First-principles data

cubic CsFeO2 (temperature: 300) was studied in PET-OMat, anharmonic (SCPH), on a structure that the potential relaxed and DFT didn't, where its lowest static frequency in the superlattice at 300 K by SCPH in a learned potential equals -55 cm⁻¹, its static frequency of the softest mode that doubles the cell at 300 K by SCPH in a learned potential equals -55 cm⁻¹, its anharmonicity σ, with zero-point motion, at 300 K by SCPH in a learned potential equals 0.42 and its anharmonicity σ, without zero-point motion, at 300 K by SCPH in a learned potential equals 0.46.

Within PET-OMat, anharmonic (SCPH), on a structure that the potential relaxed and DFT didn't, BiSn4PTe4 [C2/m] (temperature: 300) is found to have a lowest static frequency in the superlattice at 300 K by SCPH in a learned potential of 23 cm⁻¹, a static frequency of the softest mode that doubles the cell at 300 K by SCPH in a learned potential of 24 cm⁻¹, a static frequency of the lowest optical mode at Γ, if it's polar, at 300 K by SCPH in a learned potential of 32 cm⁻¹, an anharmonicity σ, with zero-point motion, at 300 K by SCPH in a learned potential of 0.36, a vibrational free energy at 300 K by SCPH in a learned potential of -77.8 meV per atom and a temperature from which it is stable by SCPH in a learned potential of 0.0 K.

Within PET-OMat, anharmonic (SCPH), on a structure that the potential relaxed and DFT didn't, Au3CuTi [Cm, no. 8] (temperature: 300) is found to have a lowest static frequency in the superlattice at 300 K by SCPH in a learned potential of 29 cm⁻¹, a static frequency of the softest mode that doubles the cell at 300 K by SCPH in a learned potential of 49 cm⁻¹, an anharmonicity σ, with zero-point motion, at 300 K by SCPH in a learned potential of 0.23, a vibrational free energy at 300 K by SCPH in a learned potential of -45.6 meV per atom, a temperature from which it is stable by SCPH in a learned potential of 0.0 K and an anharmonicity σ, without zero-point motion, at 300 K by SCPH in a learned potential of 0.23.

Cu2MoO4 [P-1, no. 2] (temperature: 300) was studied in PET-MAD, anharmonic (SCPH), on a structure that the potential relaxed and DFT didn't, where its lowest static frequency in the superlattice at 300 K by SCPH in a learned potential equals 23 cm⁻¹, its static frequency of the softest mode that doubles the cell at 300 K by SCPH in a learned potential equals 23 cm⁻¹, its anharmonicity σ, with zero-point motion, at 300 K by SCPH in a learned potential equals 0.26, its vibrational free energy at 300 K by SCPH in a learned potential equals 24.2 meV per atom, its temperature from which it is stable by SCPH in a learned potential equals 0.0 K and its anharmonicity σ, without zero-point motion, at 300 K by SCPH in a learned potential equals 0.27.

IrRhS4Tl2 [P-3m1, no. 164] (temperature: 300) was studied in PET-OMAD, anharmonic (SCPH), on a structure that the potential relaxed and DFT didn't, where its lowest static frequency in the superlattice at 300 K by SCPH in a learned potential equals 13 cm⁻¹, its static frequency of the softest mode that doubles the cell at 300 K by SCPH in a learned potential equals 13 cm⁻¹, its anharmonicity σ, with zero-point motion, at 300 K by SCPH in a learned potential equals 0.22, its vibrational free energy at 300 K by SCPH in a learned potential equals -27.8 meV per atom, its temperature from which it is stable by SCPH in a learned potential equals 0.0 K and its anharmonicity σ, without zero-point motion, at 300 K by SCPH in a learned potential equals 0.21.

Within PET-OMAD, anharmonic (SCPH), on a structure that the potential relaxed and DFT didn't, NaIrSe2 [Fd-3m] (temperature: 300) is found to have a lowest static frequency in the superlattice at 300 K by SCPH in a learned potential of 37 cm⁻¹, a static frequency of the softest mode that doubles the cell at 300 K by SCPH in a learned potential of 37 cm⁻¹, an anharmonicity σ, with zero-point motion, at 300 K by SCPH in a learned potential of 0.21, a vibrational free energy at 300 K by SCPH in a learned potential of -24.1 meV per atom, a temperature from which it is stable by SCPH in a learned potential of 0.0 K and an anharmonicity σ, without zero-point motion, at 300 K by SCPH in a learned potential of 0.20.

FeMn3O4 [I-42m, no. 121] (temperature: 300) was studied in PET-OMat, anharmonic (SCPH), on a structure that the potential relaxed and DFT didn't, where its lowest static frequency in the superlattice at 300 K by SCPH in a learned potential equals 36 cm⁻¹, its static frequency of the softest mode that doubles the cell at 300 K by SCPH in a learned potential equals 68 cm⁻¹, its static frequency of the lowest optical mode at Γ, if it's polar, at 300 K by SCPH in a learned potential equals 109 cm⁻¹, its anharmonicity σ, with zero-point motion, at 300 K by SCPH in a learned potential equals 0.34, its vibrational free energy at 300 K by SCPH in a learned potential equals 11.8 meV per atom and its temperature from which it is stable by SCPH in a learned potential equals 0.0 K.

Within PET-MAD, anharmonic (SCPH), on a structure that the potential relaxed and DFT didn't, ScNi2B2C [I4/mmm] (temperature: 300) is found to have a lowest static frequency in the superlattice at 300 K by SCPH in a learned potential of 86 cm⁻¹, a static frequency of the softest mode that doubles the cell at 300 K by SCPH in a learned potential of 86 cm⁻¹, an anharmonicity σ, with zero-point motion, at 300 K by SCPH in a learned potential of 0.23, a vibrational free energy at 300 K by SCPH in a learned potential of 52.3 meV per atom, a temperature from which it is stable by SCPH in a learned potential of 0.0 K and an anharmonicity σ, without zero-point motion, at 300 K by SCPH in a learned potential of 0.21.